{"formula": "reactant complex of the gas-phase abstraction Rh(EtCp)(chd) + F → Rh(cyclo[CH2CHCHCHCHCH])(EtCp) + HF", "case": "doublet; chd: 1,3-cyclohexadiene", "xc": "ωB97X-D3(BJ)", "C-H distance (bond that the reaction breaks) [Å]": 1.10, "C-H Mayer bond order (bond that the reaction breaks)": 0.91, "F-H distance (bond that the reaction forms) [Å]": 2.18, "F-H Mayer bond order (bond that the reaction forms)": 0.00}